Computed values

monoclinic PaSc<sub>2</sub>K<sub>3</sub>Te<sub>6</sub> (space group C2/m) / r2SCAN+rVV10 / N(E<sub>F</sub>) 0.55 per eV per atom
orthorhombic AlNi<sub>5</sub>Si<sub>2</sub> (space group Pbam) / DFT (r2SCAN) / N(E<sub>F</sub>) 0.48 per eV per atom
trigonal Sn<sub>2</sub>Ti<sub>4</sub>CN (space group P-3m1) / DFT (r2SCAN) / N(E<sub>F</sub>) 0.58 per eV per atom
tetragonal Pd<sub>4</sub>MgLa<sub>2</sub>Si<sub>3</sub> (space group P-4m2) / DFT (r2SCAN) / N(E<sub>F</sub>) 0.42 per eV per atom
tetragonal GaRh<sub>5</sub>Ca<sub>2</sub>P<sub>2</sub> (space group P4/mbm) / DFT (r2SCAN) / N(E<sub>F</sub>) 0.26 per eV per atom
tetragonal manganese metal (space group I4/mmm) / DFT (r2SCAN) / N(E<sub>F</sub>) 0.70 per eV per atom
rhombohedral Hf<sub>4</sub>CaSe<sub>8</sub> (space group R-3m) / r2SCAN+rVV10 / N(E<sub>F</sub>) 0.31 per eV per atom
tetragonal ZnNi<sub>15</sub>Co<sub>4</sub> (space group P4/mmm) / DFT (r2SCAN) / N(E<sub>F</sub>) 0.91 per eV per atom
low-temperature phase manganese bismuth (space group P6<sub>3</sub>/mmc) / DFT (r2SCAN) / N(E<sub>F</sub>) 0.38 per eV per atom
Ag6Au5Sb (space group C2/m) / DFT (r2SCAN) / N(E<sub>F</sub>) 0.30 per eV per atom
filled skutterudite Os<sub>4</sub>LaP<sub>12</sub> (space group Im-3) / DFT (r2SCAN) / N(E<sub>F</sub>) 0.30 per eV per atom
hexagonal Re<sub>5</sub>Er<sub>12</sub>C<sub>15</sub> (space group P-62m) / DFT (r2SCAN) / N(E<sub>F</sub>) 0.19 per eV per atom
cubic GaNi<sub>7</sub> (space group Fm-3m) / DFT (r2SCAN) / N(E<sub>F</sub>) 1.05 per eV per atom
cubic BiAu<sub>4</sub>Sb<sub>3</sub> (space group Pm-3m) / DFT (r2SCAN) / N(E<sub>F</sub>) 0.49 per eV per atom
hexagonal AlSrSi (space group P6<sub>3</sub>/mmc) / DFT (r2SCAN) / N(E<sub>F</sub>) 0.41 per eV per atom
tetragonal CuPt<sub>6</sub>Ta (space group P4/mmm) / DFT (r2SCAN) / N(E<sub>F</sub>) 0.79 per eV per atom
NbPtGa (space group P63/mmc) / DFT (r2SCAN) / N(E<sub>F</sub>) 0.55 per eV per atom
La5Fe2 (space group C2/c) / DFT (r2SCAN) / N(E<sub>F</sub>) 1.12 per eV per atom
CsTl5Bi2 (space group Immm) / r2SCAN+rVV10 / N(E<sub>F</sub>) 0.40 per eV per atom
Ca4RhAg2 (space group R-3m) / DFT (r2SCAN) / N(E<sub>F</sub>) 0.46 per eV per atom
hexagonal Zn<sub>4</sub>AuMn (space group P6/mmm) / DFT (r2SCAN) / N(E<sub>F</sub>) 0.25 per eV per atom
tetragonal Zn<sub>2</sub>AgCu<sub>2</sub> (space group P4/mbm) / DFT (r2SCAN) / N(E<sub>F</sub>) 0.24 per eV per atom
rhombohedral Co<sub>3</sub>NiAs<sub>3</sub>S<sub>5</sub> (space group R3) / DFT (r2SCAN) / N(E<sub>F</sub>) 0.26 per eV per atom
Ir3Cu2 (space group R-3m) / DFT (r2SCAN) / N(E<sub>F</sub>) 0.77 per eV per atom